r2SCAN run on orthorhombic Pd6AgZn5 (space group Immm) finished: average imaginary part of the interband relative permittivity (800–2500 nm) = 16
r2SCAN+rVV10 run on rhombohedral C18H48Ge5 (space group R3) finished: m_n* parallel to the (001) plane = 0.76 m₀, c-axis electron effective mass = 1.4 m₀
r2SCAN run on rhombohedral CuSc2SbO6 (space group R3) finished: occupation n_3d per Cu atom = 9.8, Cu 3d-band center vs. VBM (occupied states) = -0.58 eV, occupation n_3d per Sc atom = 1.2, Sc 3d-band center vs. VBM (occupied states) = -5.19 eV, occupation n_5s per Sb atom = 0.7, Sb 5s-band center vs. VBM (occupied states) = -10.13 eV
r2SCAN shifted to the HSE06 gap run on trigonal RaZnPH (space group P3m1) finished: real part of the refractive index at 589 nm with the electric field perpendicular to c = 3.50, real part of the refractive index for E ∥ c at 589 nm = 2.96
r2SCAN run on Li6UTi2N6 (space group P-31m) finished: E_form = -1.17 eV/atom
r2SCAN+U run on triclinic SrAg2PuCl8 (space group P-1) finished: EFG V_zz (Ag) = -5.52 ×10²¹ V/m², Ag-site field-gradient asymmetry parameter = 0.70, EFG V_zz (Sr) = -6.12 ×10²¹ V/m², Sr-site field-gradient asymmetry parameter = 0.90, magnitude of C_Q(Sr) = 45.1 MHz, highest pure quadrupole resonance frequency of strontium = 7.00 MHz
r2SCAN+rVV10 run on triclinic C16H20Cl2CuN8O6 (space group P-1) finished: elastic constant C24 = 11.0 GPa, elastic constant C25 = -2.7 GPa, elastic constant C26 = -2.1 GPa, elastic constant C34 = 7.8 GPa, elastic constant C35 = 4.1 GPa, elastic constant C36 = 3.9 GPa
r2SCAN run on monoclinic Zr2Co2Ge (space group C2/c) finished: ρλ figure of merit along the worst transport axis = 25.5 ×10⁻¹⁶ Ω m²